Task: estimate the B3LYP-D4/C-PCM result for the transition state in the aqueous cleavage of the Ge-Si bond of GeH2(SiH3)-SiH3 (a cluster model of SiGe) by HF (2 further explicit waters, etchant at 1 mol/L, direct path with no adduct; at this point: Ge-F forms, Ge-Si breaks and 3 H transfers).
Answer: Ge(central)–Si(leaving) bond length 3.116 angstrom, abs(ν_imag) 132 cm^-1, Ge···F distance for the bond being formed 1.875 angstrom and angle of the bond being formed to the leaving-group bond 166 deg

Task: estimate the B3LYP-D4/C-PCM result for the third transition state in the aqueous cleavage of the Ge-Si bond of Ge(OH)2-Si on an edge of a ten-atom cage cut from silicon and capped with H, as on a (100) face, with Si elsewhere (a cluster model of SiGe) by HF2⁻ (3 further explicit waters, etchant at 1 mol/L, associative path; at this point: 3 H transfers).
Answer: Ge(central)–Si(leaving) bond length 4.184 angstrom and abs(ν_imag) 1496 cm^-1